{"formula": "hafnium tin oxide HfSnO4", "sg": "Pmn21, no. 31", "case": "at 20 gigapascals", "xc": "DFT-PBE", "me* [m_0]": 0.42}
{"formula": "niobium hafnium oxide NbHf3O8", "sg": "P2/m, no. 10", "case": "[010] axis strained uniaxially by +1%", "xc": "MACE-MPA-0 (machine-learned potential)", "strain energy Es [meV atom⁻¹]": 1.037, "σ_uniaxial (tensile > 0) [GPa]": 2.627}
{"formula": "PbSiGe6", "sg": "Amm2, no. 38", "case": "[010] axis strained uniaxially by -0.8%", "xc": "PBEsol+D3", "atomic volume [Å^3/atom]": 24}
{"formula": "gadolinium lanthanum cadmium arsenide GdLa2Cd2As6", "sg": "C2/m, no. 12", "xc": "PBE+U", "unit-cell parameter a [Å]": 21.80, "lattice parameter b [Å]": 4.095, "lattice parameter c [Å]": 12.29, "cell angle beta (conventional cell) [°]": 100.8}